PBEsol on rescaled r2SCAN geometries predicts that a self-supporting film (orientation (001), thickness 2.93 nm) of tetragonal tantalum monoarsenide [I4_1md] (asymmetric slab of 20 atomic layers, Ta-terminated top surface) (remark: this method missed its lab check on elements' work functions) has a work function Φ averaged over both faces of 4.64 eV.
HISS predicts that the Cu_La defect in hexagonal lanthanum sesquioxide (net spin moment: 0 μB for charge 0, 1 μB for charge -1) (remark: it has rearranged away from the named sites; such values missed their lab check) has a relaxation energy in charge state 0, from the equilibrium geometry of charge state -1 of 1.36 eV, a Huang–Rhys S of the final charge state 0 after a vertical transition at the geometry of charge state -1 of 30, an effective vibrational quantum ħΩ at charge 0 along the generalized coordinate Q between charge states 0 and -1 of 42 meV, a relaxation energy in charge state -1, from the equilibrium geometry of charge state 0 of 1.41 eV, a Huang–Rhys S of the final charge state -1 after a vertical transition at the geometry of charge state 0 of 37 and an effective vibrational quantum ħΩ at charge -1 along the generalized coordinate Q between charge states 0 and -1 of 35 meV.
r2SCAN gives an O atom (bonded to 3 In and 1 Zn; 2.79 Å from the defect) at interstitial H (charge +1; as a hydroxyl; nearest metals Zn at 2.3 Å, Zn at 2.4 Å, Zn at 2.6 Å, In at 2.8 Å and Zn at 3.0 Å) in In-Ga-Zn oxide (amorphous, 5:1:3 metal atomic ratio) (remark: not checked against measurements; a learned potential made the glass; without the cell's charged background, about 0.2 eV higher per unit of positive charge; with the core hole its sign may differ) an initial-state O 1s core-level binding energy shift relative to the O average in the defect-free film of 0.21 eV and a change in the atom's initial-state O 1s binding energy on introducing the defect of 0.19 eV.
collision-limit rate theory on ωB97M-V//ωB97X-D3(BJ) gives the protolysis reaction AlF3(g) + (CH3)3CNH2(g) → Al((CH3)3CNH)F2(g) + HF(g) (remark: this method missed its lab check on rates; no saddle was found, and the real rate may be far lower; the pair may be trapped as a complex) an upper bound on log10(k∞/cm³ molecule⁻¹ s⁻¹) at 100 °C of -20.9, an upper bound on log10(k∞/cm³ molecule⁻¹ s⁻¹) at 200 °C of -18.7, an upper bound on log10(k∞/cm³ molecule⁻¹ s⁻¹) at 300 °C of -17.2 and an upper bound on log10(k∞/cm³ molecule⁻¹ s⁻¹) at 400 °C of -16.2.
B3LYP-D4/C-PCM predicts that the second transition state in the aqueous cleavage of the Sc-O bond of Sc(OH)2(H2O)-OSc(OH)2(H2O) (a cluster model of Sc2O3) by F⁻ (3 further explicit waters, etchant at 1 mol/L, a path on which the metal first binds the new group; at this point: Sc-O breaks and H transfer) has a Sc-O bond distance (bond to the leaving group) of 2.616 Å and a magnitude of the imaginary frequency ν‡ of 836 cm-1.
ωB97M-V/SMD//B3LYP-D4 gives the aqueous cleavage of the Ge-Ge bond of Ge(GeH3)3-GeH3 (a cluster model of germanium) by water (helped by NH3) (3 further explicit waters, etchant at 1 mol/L, direct path with no adduct) (remark: this method missed its lab check; the change with temperature is unreliable; ωB97M-V's barriers for Ge and SiGe are far above those from measured etch rates) a Δ‡G at 80 °C (greatest increase from the reactants or any preceding local minimum) of 163.3 kJ mol⁻¹ and a lg(k/s⁻¹) per bond from Eyring theory at 80 °C and c(etchant) = 1 mol/L of -11.3.
ωB97M-V/SMD//B3LYP-D4 predicts that the aqueous cleavage of the Si-O bond of Si(NH2)2(OH)-OSiH3 (a cluster model of silicon oxynitride) by OH⁻ with N(CH3)4⁺ (3 further explicit waters, etchant at 1 mol/L, its parts already together, associative path) (remark: this method missed its lab check) has a gas-phase electronic component of the free-energy barrier at 25 °C of 68.9 kJ mol⁻¹, a continuum solvation contribution to ΔG‡ at 25 °C of -14.2 kJ mol⁻¹, a ZPE part of the Gibbs barrier (25 °C) of -7.7 kJ mol⁻¹, a ΔH‡_thermal (25 °C, excl. ZPE) of -0.2 kJ mol⁻¹ and an entropic contribution (−TΔS‡) to the Gibbs free energy of activation at 25 °C of 1.1 kJ mol⁻¹.
DD-PBE0 gives interstitial Cl in amorphous In-Ga-Zn oxide (In:Ga:Zn = 1:4:1) (remark: a learned potential made the glass; not checked against measurements; a lower hop is often missed; one hop doesn't show how mobile it is) a standard deviation over sites of the lowest single-hop barrier for Cl migration, charge -1 of 0.60 eV.